Computed values

ZnO, zinc-site vacancy adjacent to a nitrogen-for-oxygen substitution, charge -2, spin 1/2, about Cs symmetry, nucleus: O with 4 Zn at 1.95 to 2.03 Å, 3.12 Å from the atom with the most spin, mean of 2 alike
functional: r2SCAN on HSE06 geometries
remark: in a test radical the isotropic part was over 25% off the all-electron value
isotropic ¹⁷O hyperfine coupling a: -2.17 MHz
axial ¹⁷O hyperfine coupling b (A∥ = a + 2b): -1.58 MHz

two-atom system of uncharged N and Ca in free space, lowest electronic state found, spin-unrestricted
functional: scalar-relativistic r2SCAN
net number of unpaired spins (0.1 Å apart): 3
net number of unpaired spins (0.125 Å apart): 3
net number of unpaired spins (0.15 Å apart): 3
net number of unpaired spins (0.2 Å apart): 3
net number of unpaired spins (0.25 Å apart): 3
net number of unpaired spins (0.3 Å apart): 1

bilayer InSe (parallel, AbbA BccB stacking), at -2% biaxial strain, sites lettered from the bottom, anions in capitals
functional: optB86b-vdW
remark: not checked against measurements
valence band maximum relative to the vacuum above: -5.931 eV
conduction band minimum relative to the vacuum above: -4.586 eV

reaction Rh(acac)(CO)2* → Rh(acac)(CO)* + CO* on Rh(111), acac: acetylacetonate
functional: harmonic transition-state theory on RPBE//rev-vdW-DF2
log10 of the forward rate constant in s⁻¹ (200 °C): 10.6
log10 of the forward rate constant in s⁻¹ (300 °C): 11.0
log10 of the forward rate constant in s⁻¹ (400 °C): 11.3
log10 of the backward rate constant in s⁻¹ (300 °C, per site at unit coverages): 9.3
log10 of the reaction probability per collision from the gas (300 °C): -2.6

free pair of neutral lithium atoms, lowest electronic state found, relative to the separate atoms
functional: scalar-relativistic LDA
remark: not checked against measurements
interaction energy (2 Å apart): -0.405 eV
interaction energy (2.2 Å apart): -0.754 eV

amorphous oxide with a metal composition of In:Ga:Zn = 1:3:2, O atom (neighbours Ga at 1.83 Å (which has 4 O), Zn at 1.98 Å (4 O), Zn at 2.15 Å (4 O); 2.41 Å from the defect) at interstitial H (charge 0; as H on metal; nearest metals Zn at 1.7 Å, Zn at 1.9 Å, Zn at 2.7 Å, In at 2.8 Å and Zn at 2.8 Å)
functional: LAK on r2SCAN geometries
remark: a learned potential made the glass; this form is never the stable one in HSE06
net s spin on the atom (in its PAW sphere): 0.005 electrons
net p spin on the atom (in its PAW sphere): 0.098 electrons

amorphous InGaZnO4 of low density (5.53 g/cm³), Zn atom (bonded to 4 O at 1.89 to 2.02 Å), defect-free, quenched sample 8
functional: r2SCAN with semicore states
remark: such values missed their lab check; a learned potential made the glass
quadrupole coupling C_Q of ⁶⁷Zn: -21.0 MHz

a rearranged form of bare β-Ga2O3(010), after adsorbing 7.3 H per nm², 1.37 nm² cell
functional: r2SCAN+rVV10
remark: a rebuilt layer, which a real surface needn't reach
shift of the vacuum level from the unmodified surface (against the potential deep in the slab): -1.61 eV

Si–O bond scission in aqueous Si(OH)3-OSi(OH)3, a molecular model of SiO2, by H2O with the aid of H3PO4, 3 further explicit waters, etchant at 1 mol/L, associative path
functional: ωB97M-V/SMD//B3LYP-D4
remark: this method missed its lab check; a structure keeps a stray imaginary mode
electronic energy of the second intermediate relative to the separated reactants (adduct): 9.0 kJ/mol

SiO2 on fully strained Si0.75Ge0.25(001) (a_∥ = a_Si), Si dangling bond (backed by two Si and one Ge, a model of the Pb1 centre) near the interface, 1.0 Å into the Si0.75Ge0.25 from interface 1, total charge 0, reaction: Si• + H2O → Si-OH + H
functional: r2SCAN+rVV10 + transition-state theory with a kT/h prefactor
remark: one path at one site in one model; the released atom ends up bonded, not free; an end point may not be fully relaxed; not checked against measurements
log10 of the zero-point-corrected forward rate per second (at 125 °C): -9.2
log10 of the zero-point-corrected forward rate per second (at 400 °C): 0.1
log10 of the zero-point-corrected reverse rate per second (at 125 °C): -9.7
log10 of the zero-point-corrected reverse rate per second (at 400 °C): -0.2

amorphous form of In2O3, In atom (neighbours O at 2.05, 2.08, 2.12 and 2.33 Å; nearest metal In at 3.26 Å; 2.1 Å from the defect) with the most spin in its sphere at an O vacancy holding one H (charge 0; as H on metal; the missing O was bonded to 3 In; nearest metals In at 1.6 Å, In at 2.1 Å, In at 2.4 Å, In at 3.1 Å and In at 3.8 Å)
functional: LAK on r2SCAN geometries
remark: not checked against measurements; a learned potential made the glass; the isotropic part lacks core polarization; this form is never the stable one in HSE06
isotropic ¹¹⁵In hyperfine coupling: 1568 MHz
principal ¹¹⁵In hyperfine value (smallest in size): 1500 MHz
principal ¹¹⁵In hyperfine value (middle in size): 1502 MHz
principal ¹¹⁵In hyperfine value (largest in size): 1703 MHz

the gas-phase ion-pair formation e⁻ + HfCl4(PH3) → HfCl4⁻ + PH3⁺ + e⁻
functional: B2GP-PLYP-D3(BJ)//ωB97X-D3(BJ)
remark: not checked against measurements
thermochemical threshold energy at 0 K: 9.13 eV

gas-phase reaction CH3C(O)OH + Si(CH3)(OSiH3)3 → CH4 + Si(OSiH3)3(OC(O)(CH3)), second reactant: a molecular model of a methyl; surface modeled: a low-k organosilicate
functional: ωB97M-V//ωB97X-D3(BJ)
Eckart tunneling factor at the highest transition state (100 °C): 2.8
Eckart tunneling factor at the highest transition state (200 °C): 1.8
Eckart tunneling factor at the highest transition state (300 °C): 1.5
Eckart tunneling factor at the highest transition state (400 °C): 1.3

bare W(110), reaction HfCp(NMe2)3 → C11H22HfN3* + H* (by C-H scission; HfCp(NMe2)3 = (cyclopentadienyl)tris(dimethylamido)hafnium) at a full inhibitor layer of bis(dimethylamino)dimethylsilane (bound by SiMe2(NMe2)2 → SiC4H12N* + C2H6N*; 1.3 per nm²), less one molecule per cell,, 1.48 nm² cell
functional: r2SCAN+rVV10
remark: not checked against measurements; an unconfirmed saddle
transition-state energy (relative to the separated reactants): -1.67 eV
activation barrier (from the adsorbed state): 0.51 eV
shift of the transition-state energy by the inhibitor (inhibited less uninhibited surface, each at its best site): 1.54 eV

alpha-Al2O3 (R-3c, No. 167), oxygen-site vacancy adjacent to a nitrogen-for-oxygen substitution, charge +3, atom: O with 1 N at 1.56 Å and 2 Al at 1.88 Å, 1.6 Å from the defect
functional: PBEsol ΔSCF on r2SCAN geometries
remark: such values missed their lab check
core-level O 1s binding-energy shift (relative to the perfect crystal): 2.16 eV

initially bare (10-10) surface of GaN after replacing 4.1 N per nm² with 3 Cl each, removal of one surface atom as GaCl3(g), 0.99 nm² cell
functional: rev-vdW-DF2//r2SCAN+rVV10
remark: not checked against measurements; a rebuilt layer, which a real surface needn't reach; an upper bound
removal energy (at the easiest site found, with any ligands taken from the surface): 1.65 eV